Computed values

1. AlCoRh₂ (P3m1), (112̄0) face, slab thickness = 6.7 Å: DFT-PBEsol density of states within about 0.2 eV of the Fermi level 1.255 states/eV per atom, spin polarisation near the Fermi level -16.21 %, largest spin moment on one atom 1.533 μB